{"compound": "ZnNi2Mo", "space_group": "P4/mmm", "method": "DFT (r2SCAN)", "computed energy gap [eV]": 0.00}
{"compound": "AgLaSb", "space_group": "P-6m2", "method": "revTPSS", "mean density of states in a window of roughly ±0.2 eV centred on EF [states/eV per atom]": 0.772, "average vF [10⁵ m/s]": 3.403}
{"compound": "Pd2Zr", "space_group": "Fddd", "method": "DFT-PBEsol", "formation energy per atom [eV per atom]": -0.78}
{"compound": "Sn4Se7S", "space_group": "R3m", "method": "MACE-MPA-0 (machine-learned potential)", "transverse sound velocity vt of the polycrystalline aggregate [km/s]": 1.911, "ΘD (elastic) [K]": 209.6}
{"compound": "AgNaBeSiSe4", "space_group": "I-4", "system": "-2.4% strain along [110], no Poisson relaxation", "method": "hybrid DFT (HSE06)", "computed energy gap [eV]": 2.69}
{"compound": "La6MoO12", "space_group": "R-3", "system": "at 2 GPa", "method": "DFT (r2SCAN)", "ε(0)": 28.2}
{"compound": "InIrRuTi", "space_group": "F-43m", "method": "DFT (LDA)", "mean density of states in a window of roughly ±0.2 eV centred on EF [states/eV per atom]": 0.168, "average vF [10⁵ m/s]": 2.788}
{"compound": "Cu4SSeTe2", "space_group": "P3m1", "method": "DFT-PBEsol", "mean atomic volume [Å3/atom]": 20.9}